DFT results

Sr6PtAs2N (space group P21/c) / r2SCAN+rVV10 / calculated energy band gap 0.33 eV
triclinic magnesium pyrovanadate, vanadium-on-Mg antisite, Wyckoff position 2i (0.07, 0.29, 0.58) / r2SCAN with HSE06 band edges (remark: further charges may be stable) / (2+/3+) charge transition level above the VBM 1.50 eV / (2+/3+) charge transition level below the CBM 2.81 eV / (+/2+) charge transition level above the VBM 2.61 eV / (+/2+) charge transition level below the CBM 1.71 eV / (0/+) charge transition level above the VBM 3.19 eV / donor ionization energy (0/+) 1.13 eV
AuGeF<sub>6</sub> (space group P-1) / r2SCAN+rVV10 / EFG tensor eigenvalue V<sub>zz</sub> for Au -27.9 ×10²¹ V/m² / Au-site field-gradient asymmetry parameter 0.20 / Au NQCC (absolute value) 369 MHz / highest Au NQR frequency 186 MHz
Ti<sub>3</sub>Nb<sub>3</sub>Sn<sub>2</sub> (space group Pmm2) / DFT (r2SCAN) / Curie temperature T<sub>C</sub> 147 K / mean-field estimate of the ordering temperature 296 K / Curie-Weiss temperature θ<sub>CW</sub> 290 K